When a near-interfacial H_i defect in the a-HfO$_{2}$/single-layer WSe$_{2}$ heterostructure (0.3 Å into the monolayer WSe2 from interface 1, bonded to 1 O at charge +1, bonded to 1 Hf at charge -1) is calculated with HSE06+D3(BJ) (remark: one site in one model; its depth differs with its charge; this method missed its lab check), the effective correlation energy U for defect charge q = 0 is -2.65 eV. We ran RPBE + dilute-defect thermodynamics with r2SCAN vibrations on interstitial Si in PdSi [Pnma] (in an open site, not as a dumbbell, lowest such form found) (remark: not checked against measurements) and found that its log10 of the equilibrium defect concentration per lattice site at 400 °C in the stoichiometric crystal is -18.1, its log10 of the equilibrium defect concentration per lattice site at 400 °C with 0.2 at.% excess Pd is -21.7 and its log10 of the equilibrium defect concentration per lattice site at 400 °C with 0.2 at.% excess Si is -15.4. We ran rev-vdW-DF2 on the band of the antisymmetric C-H stretch of CH3 bonded to Si (6 modes per cell) at the reacting site after the step Si-H* + SiMe3(NMe2) → Si-SiMe3* + HNMe2 on H-terminated Si(110) (one H per surface Si atom) (1.3 nm² per periodic cell) (remark: not checked against measurements; the product may have lower forms) and found that its IR intensity per cell with the field normal to the surface is 14 km/mol. We ran HSE06 on interstitial Al in ZrO2 [P42/nmc] (remark: a lower state may be missing; the host's gap may be too narrow; this method missed its lab check) and found that its E(+1/+3) - E$_{VBM}$ is 5.04 eV and its E$_{CBM}$ - E(+1/+3) is 0.69 eV. When the band of the N-H stretch of weakly hydrogen-bonded NH bonded to three Ga (6 modes per cell) on GaN(10$\bar{1}$0) with NH$_{2}$ and H coadsorbed one per site on all first-layer Ga and N atoms respectively (1.0 nm² per periodic cell) is calculated with PBEsol, the mean length of the bonds involved in the stretch is 1.040 Å. When a surface Mo atom (bonded to 10 Mo, and to S of the adsorbate; level with the adsorbate-free surface's top heavy atom) beside reacted SF6 (split into S (on Mo) and 6 × F (on Mo)) on pristine Mo(110) (areal coverage of 0.89 per square nanometer) is calculated with r2SCAN ΔSCF on r2SCAN+rVV10 geometries (remark: its lab check passed, but had no case like this; other products may be lower), the Mo 3d5/2 core-electron binding energy (CEBE) from E$_{F}$ on a scale anchored to one measured line is 227.81 eV, the Mo 3d5/2 BE shift from the substrate signal is -0.09 eV, the ΔBE_initial(Mo 3d5/2) vs. substrate peak is -0.04 eV and the relaxation contribution to the Mo 3d5/2 chemical shift with respect to the substrate peak is -0.05 eV. When gaseous SiF3(NH3) (name: amminetrifluorosilicon) is calculated with ωB97X-D3(BJ), the Hirshfeld charge q(Si) is 0.39 e, the Hirshfeld q$_{min}$(F) is -0.23 e, the maximum F partial atomic charge (Hirshfeld) is -0.22 e, the Hirshfeld charge on the NH3 ligand is 0.29 e, the Si Hirshfeld spin population is 0.69 and the lowest Hirshfeld spin population on a single F atom is 0.03. We ran PBE0-D3(BJ) on gaseous SnCl3(NiPr2) and found that its dipole moment is 3.77 D, its HOMO energy, E$_{HOMO}$ is -6.91 eV, its computed E$_{LUMO}$ − E$_{HOMO}$ is 4.73 eV, its ZPE correction to the electronic energy is 521.0 kJ/mol, its standard molar entropy at 298 K is 542 J/(mol K) and its calculated harmonic wavenumber of the strongest IR absorption band is 1222 cm-1. When Rh(111) surface under thermal ALD of Rh with [RhCl(CO)₂]2 and (CH₃)₂NNH₂ supplied in turn (doses: 10 Pa for 2 s then 100 Pa for 10 s, with 5 s purges) is calculated with a mean-field microkinetic model on RPBE//rev-vdW-DF2 (worse than guessing on published processes) (remark: this model missed its lab check; the model has no sink for the precursor's carbon, so any that stays limits growth; unlimited, CVD-like growth from an endless supply of gas), the net number of Rh atoms deposited per unit area per cycle at 200 °C is 10 atoms/nm², the net number of Rh atoms deposited per unit area per cycle at 300 °C is 880 atoms/nm² and the net number of Rh atoms deposited per unit area per cycle at 400 °C is 2700 atoms/nm². We ran HSE06 on r2SCAN geometries on an O atom (bonded to 2 In and 2 Zn; 3.94 Å from the defect) at interstitial H (charge +1; as a hydroxyl; nearest metals Ga at 2.3 Å, In at 2.5 Å, In at 2.8 Å, In at 3.1 Å and Zn at 3.2 Å) in a-InGaZnO$_{4}$ model prepared by cooling at 3 K/ps (remark: such values missed their lab check; a learned potential made the glass) and found that its oxygen-17 quadrupolar coupling C_Q is 1.99 MHz. We ran LDA on rock salt AlN with Sc on 29.2% of the cation sites (stress-free, one quasi-random Al34Sc14N48 cell) (remark: the same calculation in r2SCAN+rVV10 missed its lab check) and found that its energy relative to the wurtzite phase is 25.5 meV per formula unit. We ran r2SCAN+rVV10 on the reaction Si-H* + RuO4 → Si-(RuO4·H)* on β-Si3N4(0001) with 6.0 Si-H and 6.0 NH per nm² (1.50 nm² cell) (remark: this method missed its lab check on barriers; an electron probably moves on adsorption) and found that its activation barrier relative to the adsorbed state is 0.37 eV. We ran r2SCAN-D4//ωB97X-D3(BJ) on gaseous FeCpH(CO) (name: carbonyl(cyclopentadienyl)hydridoiron) (remark: not checked against measurements; an electronic state is unsure) and found that its vertical ionization energy is 7.86 eV. We ran rev-vdW-DF2 on an adatom of Sn on free-standing monolayer SnSe (puckered) (remark: not checked against measurements) and found that its binding energy of the free neutral atom to the sheet (positive if bound) is 1.75 eV. We ran r2SCAN-D4//ωB97X-D3(BJ) on electron-impact cracking of OsOF$_{2}$ gas to OsOF⁺ + F + 2e⁻ (remark: not checked against measurements; a ground state's spin is unsure) and found that its thermochemical threshold at 0 K is 14.48 eV. When mode I cleavage on (101) in diplatinum silicide (Pt$_{2}$Si) [I4/mmm] (cut between atomic planes 1.64 Å apart, with Pt outermost on both sides) is calculated with RPBE on rescaled r2SCAN geometries (remark: not checked against measurements), the relaxed work of separation W$_{sep}$ in the 1×1 surface cell (both surfaces combined) is 2.11 J/m², the rigid decohesion energy (sum over both surfaces, no relaxation) is 2.49 J/m² and the peak cohesive stress in unrelaxed cleavage, approximated by the stress at r2SCAN's peak-stress opening is 20.6 GPa. When gaseous RuF2(CO) (name: carbonyldifluororuthenium) is calculated with ωB97X-D3(BJ), the Hirshfeld charge q(Ru) is 0.68 e, the Hirshfeld (stockholder) charge of each F atom is -0.34 e, the carbonyl ligand Hirshfeld charge q(CO) is 0.01 e, the Ru Hirshfeld spin population is 1.83, the Hirshfeld spin population on each F atom is 0.10 and the carbonyl ligand Hirshfeld spin population is -0.02. We ran r2SCAN on an O atom (bonded to 1 In and 2 Ga; 3.54 Å from the defect) at an O vacancy (charge 0; the missing O was bonded to 2 In and 1 Ga; nearest metals In at 1.8 Å, In at 2.3 Å, Ga at 3.0 Å, Ga at 3.1 Å and Ga at 3.3 Å) in amorphous indium-gallium oxide (1:1 In:Ga) (remark: not checked against measurements; a learned potential made the glass; with the core hole its sign may differ) and found that its O 1s XPS binding energy shift (initial-state approximation) referenced to the mean of all O sites in the defect-free film is -0.13 eV and its O 1s binding energy shift in the initial-state approximation, relative to the same atom without the defect is 0.02 eV. We ran a collision-limit estimate on PBE0-D3(BJ) on the gas-phase reaction [AgI]2 → 2 AgI (remark: not checked against measurements) and found that its log10 of the upper-bound first-order rate constant (s⁻¹) in the high-pressure limit at 200 °C is -4.0, its log10 of the upper-bound first-order rate constant (s⁻¹) in the high-pressure limit at 300 °C is -0.3 and its log10 of the upper-bound first-order rate constant (s⁻¹) in the high-pressure limit at 400 °C is 2.3. When gaseous O2CH (name: the neutral radical of the formato ligand) is calculated with ωB97M-V//ωB97X-D3(BJ) (remark: not checked against measurements; spin-contaminated), the vertical ionization energy is 11.91 eV. We ran r2SCAN+rVV10 on the reaction F(g) → F(surface) on tungsten (110) surface, bare before adsorption, with 3.5 × 10¹⁴ F atoms/cm² adsorbed (0.85 nm² slab cell) (remark: this method missed its lab check) and found that its mean energy of reaction for building up this coverage from zero is -5.06 eV. We ran ωB97M-V//r2SCAN+rVV10 on the reaction EtSH → SEt* + H* (by S-H scission, opening one of the surface's Si-O bonds; EtSH = ethanethiol) on methylated a-SiO$_{2}$ slab modeling SiOCH, bearing 2.8 Si-CH$_{3}$ groups and 1.4 OH groups per nm² (in-plane cell area 1.45 nm²) (remark: not checked against measurements; one patch of a glass that a learned potential made; the slab may have a lower form) and found that its reaction energy to the adsorbed products, relative to the separated reactants is -0.35 eV. We ran ωB97M-V/SMD//B3LYP-D4 with no outer waters on aqueous [Fe(NH3)2(H2O)4]²⁺ (octahedral, quintet) and found that its Wiberg bond index (WBI) for Fe–N(ammonia) is 0.22 and its Wiberg index of the iron–water bond is 0.14. We ran PBE0-D3(BJ)/SMD//B3LYP-D4 with 12 explicit outer waters on the aqueous equilibrium [Cu(H2O)4]⁺ + S2O3²⁻ ⇌ [Cu(S2O3)(H2O)3]⁻ + H2O (ligand, in any protonation state: thiosulfate) (remark: the same calculation in ωB97M-V/SMD missed its lab check; the method's mean absolute error on like measurements is 2.2 log units) and found that its log stability constant (log₁₀ K) at 25 °C is 12.8. We ran ωB97X-D3(BJ) on the gas-phase reaction MoOCl4 + Si(OCH3)(OSiH3)3 → MoO(OSi(OSiH3)3)Cl3 + CH3Cl (second reactant: a molecular model of a methoxy group; surface modeled: silica) and found that its bond length r(Mo–Cl) (reactant 1, reacting bond) is 2.27 Å, its Mo-Cl Mayer BO (reacting bond, reactant 1) is 1.09, its first reactant's Hirshfeld charge on molybdenum is 0.82 e, its bond distance d(C–O) (reactant 2, reacting bond) is 1.42 Å, its Mayer bond index for the C-O bond that reacts in the second reactant is 0.87 and its q$_{Hirshfeld}$(C) in reactant 2 is -0.02 e. When a Ga atom (neighbours O at 1.92, 1.93, 1.96 and 1.99 Å; H at 1.62 Å; nearest metal Zn at 2.97 Å; 1.62 Å from the defect) at an O vacancy holding two H (charge 0; as two H on metals; the missing O was bonded to 1 Ga and 3 Zn; nearest metals Zn at 1.6 Å, Ga at 1.9 Å, Zn at 1.9 Å, Zn at 3.0 Å and Zn at 3.2 Å) in amorphous Ga-Zn oxide (Ga:Zn = 1:2) is calculated with HSE06 ΔSCF on r2SCAN geometries (remark: not checked against measurements; a learned potential made the glass), the Ga 2p XPS binding energy shift vs. the mean over Ga atoms in the defect-free film is -0.23 eV. When wurtzite-phase Al$_{0.67}$Sc$_{0.33}$N in which phosphorus occupies 2.08% of the anion positions (σ = 0, monodomain, single SQS configuration, Al$_{32}$Sc$_{16}$PN$_{47}$) is calculated with r2SCAN (remark: not checked against measurements), the piezoelectric coefficient e$_{33}$ is 2.36 C m⁻², the piezoelectric coefficient e$_{31}$ is -0.68 C m⁻², the piezoelectric coefficient e$_{15}$ is -0.22 C m⁻² and the clamped-film piezoelectric coefficient e$_{31}$,f is -2.05 C m⁻². When the gas-phase dissociative ionization e⁻ + BCl(OEt) → BCl⁺ + OEt + 2 e⁻ is calculated with r2SCAN-D4//ωB97X-D3(BJ) (remark: not checked against measurements; a structure keeps a stray imaginary mode), the thermochemical threshold at 0 K is 13.86 eV. When a freestanding Hf$_{0.5}$Zr$_{0.5}$O$_{2}$ membrane with (100) faces and 4 cation layers, derived from the polar oIII polymorph (Pca2_1) (in-plane cell relaxed, areas from the as-cut cell, no adsorbates, polar axis along [001], Hf and Zr on alternating planes, faces identified by the as-cut polarization) is calculated with r2SCAN+rVV10 (remark: not checked against measurements; the film left that phase as it relaxed, and what it became depends on the search), the mean bond distance from O to its 2 nearest-neighbor cations at the surface the polarization points toward is 1.97 Å, the mean net Bader charge of O coordinated to 2 metal atoms at the positive polar face is -1.24 e, the mean bond distance from O to its 4 nearest-neighbor cations at the surface the polarization points toward is 2.21 Å and the mean net Bader charge of O coordinated to 4 metal atoms at the positive polar face is -1.37 e. We ran rev-vdW-DF2 on the band of the W-O stretch of O bonded to W (mixed with the bend of OH bonded to two Hf; one mode per cell) at the reacting site after the step O-H* + WF6 → O-WF5* + HF on hydroxylated ($\bar{1}$11) surface of monoclinic HfO$_{2}$ with 2.3 terminal OH/nm² and 2.3 bridging OH/nm² (1.3 nm² per periodic cell) (remark: the product may have lower forms) and found that its mean length of the bonds involved in the stretch is 1.719 Å. When the reaction SiH2Cl* → SiH2* + Cl* on Ir(111) is calculated with harmonic transition-state theory on RPBE//rev-vdW-DF2 (remark: further bonds break past the saddle), the log10 of the forward rate constant in s⁻¹ at 200 °C is 8.6, the log10 of the forward rate constant in s⁻¹ at 300 °C is 9.4, the log10 of the forward rate constant in s⁻¹ at 400 °C is 9.9 and the log₁₀(k_−1/s⁻¹), reverse step, per site with θ = 1 for each reacting adsorbate, T = 300 °C is 8.2. When the CuCl⁺ + H$_{2}$O + 2e⁻ channel in electron ionization of gas-phase CuCl(OH$_{2}$) is calculated with B2GP-PLYP-D3(BJ)//ωB97X-D3(BJ) (remark: not checked against measurements), the thermochemical threshold at 0 K is 11.35 eV.